First-principles data

r2SCAN run on MgHg₂ZnSe₄ (magnesium mercury zinc selenide) [I4̄2m, #121], (0 0 1) facet finished: ionisation energy = 5.78 eV